Computed values

Compound, System, Method, Remark, "Passivation reaction energy relative to H2 molecules, with the Fermi level at Si0.75Ge0.25 midgap (negative if exothermic) [eV]"
O vacancy with added 2 H near the interface of SiO2 on Si0.75Ge0.25(001) strained to Si, 0.3 Å from interface 1 on the Si0.75Ge0.25 side, HSE06 hybrid DFT, one site in one model; not checked against measurements, -0.42